(100)-oriented Si slab with a 2×1 reconstruction and every dimer atom singly terminated by F, recoil ejection of Si from the surface, θ = 0° kick along the outward normal to Si, 13.61 eV, anchored by 4 Si-Si bonds, 2.71 Å below the highest atom, 1.18 nm² cell, 0 K, single trajectory; r2SCAN molecular dynamics; displacement of Si along the outward surface normal after 5.68 fs: 0.54 Å; displacement of Si along the outward surface normal after 11.96 fs: 1.07 Å; displacement of Si along the outward surface normal after 17.87 fs: 1.51 Å; displacement of Si along the outward surface normal after 25.79 fs: 2.03 Å; displacement of Si along the outward surface normal after 34.72 fs: 2.54 Å; displacement of Si along the outward surface normal after 44.52 fs: 3.05 Å